When the Se-for-Si substitution at plane 1, site 1 (4-fold coordinated by Si) in a-Ti0.33Si0.67-on-Si contact sample 2 is calculated with PET-MAD (a learned potential, unrelaxed), the bulk-to-site segregation energy is -0.839 eV.

When As for Ge in the film (site 5, with 7 Ti as neighbours) at a contact of amorphous Ti0.62(Si,Ge)0.38 on Si0.5Ge0.5, sample 2 is calculated with r2SCAN (VASP, relaxed), the bulk-to-site segregation energy is -1.66 eV, the electron Schottky barrier shift ΔφBn is -0.0646 eV and the excess volume introduced by the dopant is 5.85 Å^3.

We ran HSE06 with spin–orbit coupling on the antimony atom replacing silicon at film site 1, with 2 titanium and 4 silicon neighbours, in wide sample 4 of an amorphous Ti0.50Si0.50 contact to silicon and found that its bulk-to-site segregation energy is -1.32 eV and its electron Schottky barrier shift ΔφBn is 0.0891 eV.

We ran r2SCAN (VASP, relaxed) on the As-for-Si substitution at plane 4, site 1 (4-fold coordinated by Si) in a-Ti0.50Si0.50-on-Si contact sample 11 and found that its bulk-to-site segregation energy is -0.0394 eV, its electron Schottky barrier shift ΔφBn is -0.394 eV and its excess volume introduced by the dopant is 2.38 Å^3.

We ran r2SCAN (VASP, relaxed) on substitutional Ga on Si site 9 (3 Ti, 3 Ge and 1 Si neighbors) in the amorphous Ti0.50(Si,Ge)0.50 contact layer on Si0.5Ge0.5 (sample 7) and found that its bulk-to-site segregation energy is -0.623 eV, its electron Schottky barrier shift ΔφBn is -0.0421 eV and its excess volume introduced by the dopant is -0.122 Å^3.

We ran HSE06 with spin–orbit coupling on the B-for-Si substitution at plane 4, site 4 (4-fold coordinated by Si) in a-Ti0.50Si0.50-on-Si contact sample 1 and found that its bulk-to-site segregation energy is -0.872 eV and its electron Schottky barrier shift ΔφBn is 0.565 eV.

When S for Ge in plane 2 (site 4, with 2 Ge and 2 Si as neighbours) at a contact of amorphous Ti0.50(Si,Ge)0.50 on Si0.5Ge0.5, wide sample 7 is calculated with r2SCAN (VASP, relaxed), the bulk-to-site segregation energy is -1.08 eV, the electron Schottky barrier shift ΔφBn is -0.145 eV and the excess volume introduced by the dopant is 2.78 Å^3.

We ran r2SCAN (VASP, relaxed) on C_Si in the film at the a-Ti0.50Si0.50/Si interface (sample 7, site 5, neighbors: 6 Ti, 2 Si) and found that its bulk-to-site segregation energy is -0.238 eV, its electron Schottky barrier shift ΔφBn is -0.112 eV and its excess volume introduced by the dopant is -11.7 Å^3.